Simulation summary

At the PBE level, ZrNb7N8 [C2/m, no. 12] (-1% (010) biaxial strain) shows a cell volume per atom of 10.8 Å³ per atom.

According to TPSS, InGaN2 [P4/mmm] (at 5 GPa) has a cell volume per atom of 11.2 Å³ per atom.

According to Stillinger-Weber (force field), ordered HgS0.8Se0.2 [I-4m2, no. 119] has a cell volume per atom of 25.7 Å³ per atom.

According to SevenNet-0 (machine-learned potential), CoNi2Si6 [Immm] (+0.75% biaxial strain in the (001) plane) has a cell volume per atom of 13.3 Å³ per atom.

At the r²SCAN level, Mo2SiGe3 [Pm] (at 10 GPa) shows a cell volume per atom of 14.6 Å³ per atom.

According to rVV10, Pb5C4Ge [P3m1, no. 156] has a cell volume per atom of 22.3 Å³ per atom.

According to rSCAN, 3C-germanium carbide has a cell volume per atom of 11.9 Å³ per atom.

According to PBEsol, NaSrP [P-62m, no. 189] (+1% (0001) biaxial strain) has a cell volume per atom of 25.3 Å³ per atom.